Simulation summary

[PET-OMat-S+D3(BJ) (machine-learned potential)] CdAuF5 in P-1, -1.5% biaxial strain in the (001) plane: volume = 16.3 Å^3/atom
[r2SCAN] trigonal niobium hemicarbide (Nb₂C) in P3̄m1, no. 164: unit-cell edge length a = 3.133 Å, length of lattice vector c = 4.982 Å, crystallographic density Dx = 7.754 g/cm^3, average nearest-neighbor distance = 2.197 Å, smallest first-neighbour distance of niobium = 2.197 Å, longest center-to-vertex distance in the Nb coordination polyhedron = 2.197 Å [observed: a = 3.128, c = 4.974 Å (Mo2C type, pseudohexagonal), density 7.85 g/cm³ (Mo2C type, x-ray)]
[PET-OMat-S (machine-learned potential)] monoclinic CuNiCo₂ in P2₁/m, no. 11, uniaxial [100] strain of +3%: energy relative to the unstrained structure = 6.279 meV per atom, σ (uniaxial, tension positive) = 6.010 GPa
[PBEsol+DMFT] cubic Fe₂CoSi in Fm3̄m, no. 225: largest lasting magnetic moment of any d shell in the paramagnetic regime = 0.975 Bohr magnetons, largest instantaneous d-shell magnetic moment = 1.868 Bohr magnetons, quasiparticle mass enhancement = 2.509